DFT results

Compound  Symmetry  System  Method  Remark  Result
BiSbSeTe2  -  atomically thin sheet  DFT-PBEsol  doubtful  electron affinity 4.65 eV
Ge2SiC  #115  neutral silicon-on-carbon antisite (Si_C), 32-atom cell  DFT-r2SCAN  -  mean outward shift of the defect site's first shell of neighbours 0.291 Å; largest shift of a host atom 0.295 Å
Ti2ZrCN2  #107  neutral titanium vacancy defect (Vac_Ti) (next to 4 C and 2 N), 30-atom cell  DFT-r2SCAN  -  mean outward shift of the defect site's first shell of neighbours 0.092 Å; largest shift of a host atom 0.169 Å
Sc4S3Se3  -  sheet  DFT-HSE06  -  electron affinity 4.65 eV